{"compound": "amorphous ternary oxide containing indium and zinc in a mole ratio of 1 to 1", "system": "Zn atom (bonded to 4 O and 1 H; to 4 O without the defect; 2.17 Å from the defect) at an O vacancy holding one H (charge +1; as H on metal; the missing O was bonded to 1 In and 3 Zn; nearest metals Zn at 1.9 Å, Zn at 2.0 Å, Zn at 2.2 Å, In at 2.4 Å and Zn at 3.0 Å)", "method": "LAK on r2SCAN geometries", "remark": "such values missed their lab check; a learned potential made the glass", "C_Q(⁶⁷Zn) [MHz]": -13.8}
{"compound": "reduced-density amorphous InGaZnO4 (ρ = 5.53 g cm⁻³)", "system": "Zn atom (bonded to 5 O at 1.90 to 2.36 Å), defect-free, quenched sample 5", "method": "LAK on r2SCAN geometries", "remark": "such values missed their lab check; a learned potential made the glass", "C_Q(⁶⁷Zn) [MHz]": 19.8}
{"compound": "amorphous In-Ga-Zn oxide (In:Ga:Zn = 1:1:2)", "system": "Zn atom (bonded to 4 O; 3.73 Å from the defect) at an O vacancy holding two H (charge +2; as one H on metal and a hydroxyl; the missing O was bonded to 3 In and 1 Zn; nearest metals Zn at 1.9 Å, In at 2.0 Å, In at 2.3 Å, In at 2.9 Å and Zn at 3.7 Å)", "method": "LAK on r2SCAN geometries", "remark": "such values missed their lab check; a learned potential made the glass", "C_Q(⁶⁷Zn) [MHz]": -36.7}
{"compound": "amorphous Ga-Zn oxide (Ga:Zn = 1:1)", "system": "Zn atom (bonded to 4 O; 3.39 Å from the defect) at interstitial H (charge -1; as H on metal; nearest metals Ga at 1.6 Å, Ga at 2.2 Å, Ga at 3.0 Å, Zn at 3.1 Å and Zn at 3.3 Å)", "method": "DFT-r2SCAN", "remark": "such values missed their lab check; a learned potential made the glass; usually not the lowest form at this charge", "C_Q(⁶⁷Zn) [MHz]": -22.1, "electric field gradient asymmetry parameter": 0.43}
{"compound": "amorphous ternary oxide containing gallium and zinc in a mole ratio of 1 to 5", "system": "Zn atom (bonded to 4 O; 3.77 Å from the defect) (the lower in coupling of 2 such) at an O vacancy (charge 0; the missing O was bonded to 4 Zn; nearest metals Zn at 1.6 Å, Zn at 1.7 Å, Zn at 1.7 Å, Zn at 1.9 Å and Zn at 3.7 Å)", "method": "HSE06 on r2SCAN geometries", "remark": "such values missed their lab check; a learned potential made the glass", "C_Q(⁶⁷Zn) [MHz]": -36.2}
{"compound": "amorphous ternary oxide containing indium and zinc in a mole ratio of 1 to 3", "system": "Zn atom (neighbours O at 1.94, 1.94, 2.00 and 2.14 Å; nearest metal Zn at 2.90 Å; 3.81 Å from the defect) at interstitial H (charge +1; as a hydroxyl; nearest metals Zn at 2.3 Å, Zn at 2.4 Å, Zn at 2.4 Å, Zn at 2.6 Å and Zn at 2.6 Å)", "method": "DFT-r2SCAN", "remark": "such values missed their lab check; a learned potential made the glass", "C_Q(⁶⁷Zn) [MHz]": 38.5, "electric field gradient asymmetry parameter": 0.44}
{"compound": "amorphous In-Ga-Zn oxide (In:Ga:Zn = 1:3:6)", "system": "Zn atom (bonded to 4 O; 3.48 Å from the defect) at an O vacancy holding one H (charge -1; as H on metal; the missing O was bonded to 1 In and 2 Zn; nearest metals Zn at 1.8 Å, In at 2.1 Å, Zn at 2.8 Å, Zn at 2.8 Å and Zn at 3.0 Å)", "method": "LAK on r2SCAN geometries", "remark": "such values missed their lab check; a learned potential made the glass; it may ionize in a larger cell; metals trap two of the electrons, and in HSE06 such forms are almost never as stable as charge +1", "C_Q(⁶⁷Zn) [MHz]": 25.1}
{"compound": "amorphous In-Ga-Zn oxide (In:Ga:Zn = 3:1:2)", "system": "Zn atom (bonded to 4 O; 2.45 Å from the defect) at interstitial H (charge -1; as a hydroxyl; nearest metals Zn at 2.4 Å, Zn at 2.4 Å, Zn at 2.6 Å, In at 2.6 Å and In at 2.7 Å)", "method": "LAK on r2SCAN geometries", "remark": "such values missed their lab check; a learned potential made the glass; it may ionize in a larger cell; metals trap two of the electrons, and in HSE06 such forms are almost never as stable as charge +1; the sign means little, as η is near 1", "C_Q(⁶⁷Zn) [MHz]": 22.8}